Calculated properties

Q: What does r²SCAN give for YPd9Al2 (space group P4/mmm, #123)?
A: The plasma frequency is 3.80 eV, the rms Fermi velocity is 3.60 ×10⁵ m/s, the resistivity times mean free path is 14.8 ×10⁻¹⁶ Ω m², the lowest plasma frequency is 3.14 eV, the highest plasma frequency is 4.09 eV and the resistivity times mean free path along best axis is 13.5 ×10⁻¹⁶ Ω m².

Task: estimate the r²SCAN result for Rh3In4 (space group R-3m, #166).
Answer: mean Bader charge (Rh) -0.78 e and mean Bader charge (In) 0.58 e

Task: estimate the r²SCAN result for Cu7Ag (space group C2/m, #12).
Answer: electrons per atom (filled shells, Cu 3d) 9.8, band centre from the Fermi level (filled shells, Cu 3d) -2.92 eV, electrons per atom (filled shells, Ag 4d) 9.8 and band centre from the Fermi level (filled shells, Ag 4d) -5.42 eV

Q: What does r²SCAN give for Sc2InAl (space group I4/mmm, #139)?
A: The electrons per atom (filled shells, Al 3p) is 2.4 and the band centre from the Fermi level (filled shells, Al 3p) is -2.49 eV.

Q: What does r²SCAN give for SrPd2GeSb (space group P4/nmm, #129)?
A: The mean Bader basin volume (Sr) is 18.8 Å³, the mean Bader basin volume (Pd) is 21.8 Å³, the mean Bader basin volume (Ge) is 19.5 Å³ and the mean Bader basin volume (Sb) is 25.9 Å³.

Task: estimate the r2SCAN+U result for Ba3LaFe2O9 (space group P-3m1, #164).
Answer: bulk modulus 116 GPa

Task: estimate the r2SCAN+U result for Sc2V2O7 (space group C2/m, #12).
Answer: field gradient Vzz (Sc) -2.13 ×10²¹ V/m², field gradient's asymmetry (Sc) 0.85, quadrupole coupling size (Sc) 11.3 MHz, highest NQR line (Sc) 2.24 MHz, field gradient Vzz (V) -5.31 ×10²¹ V/m² and field gradient's asymmetry (V) 0.13

Task: estimate the r²SCAN result for pyrite-type rhodium diselenide.
Answer: field gradient Vzz (Rh) -2.44 ×10²¹ V/m², field gradient's asymmetry (Rh) 0.00, field gradient Vzz (Se) 19.7 ×10²¹ V/m² and field gradient's asymmetry (Se) 0.00

Q: What does r2SCAN+rVV10 give for Ca2In2Bi3 (space group C2/m, #12)?
A: The states at Fermi level with spin-orbit coupling is 0.30 per eV per atom.

Q: What does r²SCAN give for Sr3Ni4In4 (space group I-43m, #217)?
A: The volume is 23 Å³/atom.

Task: estimate the HSE result for CeMnIrO6 (space group P-31c, #163).
Answer: calculated least direct gap 0.53 eV

Q: What does r2SCAN shifted to the HSE06 gap give for NiAl2S4 (space group P4122, #91)?
A: The refractive index at long wavelengths is 2.47, the electronic permittivity is 6.12, the refractive index at 589 nm is 2.61, the birefringence at long wavelengths is 0.031, the birefringence at 589 nm is 0.058 and the Abbe number is 12.